compound, space group, case, method, result
V2TiMoS8, Pmm2, "substitutional P on the S site (next to 2 Mo and 1 V), doped with 12.5% phosphorus", r²SCAN+D3(BJ)+SOC, density of states N(E) averaged over approximately EF ± 0.4 eV 0.322 states/eV per atom; M_tot per cell 1.86 Bohr magnetons; maximum local spin moment 1.449 Bohr magnetons; maximum magnitude of the site-projected orbital moment 0.012 Bohr magnetons
Sr2RuRhSi2, P-4m2, -, HSE06, density of states N(E) averaged over approximately EF ± 0.4 eV 0.427 states/eV per atom
CaF2-type CoSi2, -, "substitutional Ir on the Co site, 1 out of 8", GGA-PBEsol, density of states N(E) averaged over approximately EF ± 0.4 eV 0.356 states/eV per atom
Ni2H, P-3m1, "neutral C interstitial defect, calculated in a cell of 27 atoms", LDA, density of states N(E) averaged over approximately EF ± 0.4 eV 1.023 states/eV per atom; M_tot per cell 0.000 Bohr magnetons; maximum local spin moment 0.000 Bohr magnetons
La2AuGa7, P-4m2, "neutral Ga antisite on the La site, calculated in a cell of 30 atoms", GGA-PBEsol, density of states N(E) averaged over approximately EF ± 0.4 eV 0.319 states/eV per atom
TaSi2, P3212, "substitutional K on the Ta site, 1 out of 9", SG4, density of states N(E) averaged over approximately EF ± 0.4 eV 0.289 states/eV per atom
β-Mn-type Mo3Al2C, -, "substitutional Fe on the Mo site, 1 out of 12", r²SCAN, density of states N(E) averaged over approximately EF ± 0.4 eV 0.574 states/eV per atom; spin polarization ratio near the Fermi energy -3.41 %; M_tot per cell 3.304 Bohr magnetons; maximum local spin moment 2.690 Bohr magnetons
Hf2ZrTiSe8, C2/m, -, rev-vdW-DF2, density of states N(E) averaged over approximately EF ± 0.4 eV 0.197 states/eV per atom; enthalpy of mixing ΔH_mix from the R-3m end members Hf3TiSe8 and Zr3TiSe8 0.311 meV per atom